Computed values

compound; space group; system; theory; remark; result
CaPtAuAl2; Fmm2; -; r²SCAN-L; -; atomic volume 19.7 Å3/atom
Ca1 O4 W1; C2/c, monoclinic; point defect Mg_Ca, 1 in 4; hybrid DFT (HSE06); -; "computed largest gap near EF 5.537 eV; computed HOMO-LUMO gap 5.537 eV"
Ca3 Cu1 Rh1(001) surface; Pmmn, orthorhombic; 12.9 Å film; rev-vdW-DF2; doubtful: it includes the strain energy of another functional's geometry; surface formation energy 0.69 J m-2
Fe4 Hf1 Pt1; F-43m, cubic; neutral point defect V_Hf, 24-atom cell; DFT-PBEsol; doubtful; net magnetic moment of the simulation cell (spin only) 33.42 μB
Ag1 Mn1 Sn1 Te3; P2₁/m, monoclinic; -; DFT (r2SCAN); -; "near-Fermi-level density of states (DOS, window half-width ≈ 0.4 eV) 0.315 states/eV per atom; spin polarisation of the electronic states near the Fermi level 66.05 %; highest spin magnetic moment among all atomic sites 4.021 μB"
Cl4 K2 O2 Os1; I4/mmm, tetragonal; -; hybrid DFT (HSE06); -; computed lowest direct bandgap 3.456 eV
Pb3SeTe2; C2/c; (010) surface, 13.4 Å film; hybrid DFT (HSE06); -; ionization energy 5.01 eV
C1 Cr1 N1 Nb1; P4/mmm, tetragonal; point defect P_N, 1 in 8; hybrid DFT (HSE06); doubtful: it includes the strain energy of another functional's geometry; substitution energy 2.39 eV
F6 Mn1 Sr1; R-3m, rhombohedral; -; DFT (r2SCAN); -; "computed largest gap near EF 3.356 eV; computed HOMO-LUMO gap 3.356 eV"
Au4 Ba2 Ga3 Sn1; P-4m2, tetragonal; -; hybrid DFT (HSE06); -; near-Fermi-level density of states (DOS, window half-width ≈ 0.4 eV) 0.402 states/eV per atom
Ca1 Ge2 Pd1; Cmcm, orthorhombic; -; DFT (r2SCAN); -; formation energy per atom -0.63 eV/atom
N2 Te1 U2(101) surface; I4/mmm, tetragonal; 11.0 Å film; DFT-PBEsol; -; "near-Fermi-level density of states (DOS, window half-width ≈ 0.2 eV) 1.681 states/eV per atom; spin polarisation of the electronic states near the Fermi level 99.10 %; highest spin magnetic moment among all atomic sites 1.519 μB"
Fe7 Mn1(010) surface; Cmmm, orthorhombic; 5.9 Å film; DFT-PBEsol; doubtful; surface formation energy 3.01 J m-2
Cu2 Ga1 Zr1; P6₃/mmc, hexagonal; -; PET-OMat-S (machine-learned potential); without LO-TO splitting; maximum zone-center phonon frequency (no LO-TO splitting) 220 cm⁻¹
WN2; Fd-3m; As substituting for N, 1 in 16; DD-RSH-CAM; -; "computed largest gap near EF 0.444 eV; computed HOMO-LUMO gap 0.444 eV"
MgZnO2; P-6m2; -; DFT-PBEsol; -; hole eff. mass (directional harmonic avg.) 1.004 m₀
Cs1 O8 P2 Ta1; C2/m, monoclinic; -; DD-RSH-CAM; -; "computed largest gap near EF 7.606 eV; computed HOMO-LUMO gap 7.606 eV"
As1 Hg1 Sb1 Sn3(100) surface; P2₁/m, monoclinic; 8.7 Å film; r²SCAN+SOC; doubtful: it includes the strain energy of another functional's geometry; surface formation energy 0.27 J m-2
Ir2 Ni1; I4/mmm, tetragonal; -; PET-OMat-S (machine-learned potential); -; formation energy per atom 0.02 eV/atom
As1 Cu1 F5; C2/c, monoclinic; point defect S_F (next to 1 As), 1 in 20; PBEsol+DMFT; not the ground state; "largest persistent d-electron local moment in the paramagnet 0.993 μB; instantaneous d-shell moment (maximum over sites) 1.049 μB"
Mn1 Pt3 Si4 Sr2; C222, orthorhombic; point defect Cu_Pt (4-fold site), 1 in 9; hybrid DFT (HSE06); -; substitution energy 1.69 eV
C1 N4 Sc5(110) surface; I4/m, tetragonal; 10.1 Å film; rVV10; -; work function Φ 3.91 eV
Cs2 Pd1 Se2; Pbam, orthorhombic; -; DFT (r2SCAN); -; electron effective mass m* 0.78 m₀
TaNbCu3Al3; P4mm; neutral Al-on-Nb antisite, 32-atom cell; rev-vdW-DF2; -; near-Fermi-level density of states (DOS, window half-width ≈ 0.4 eV) 0.480 states/eV per atom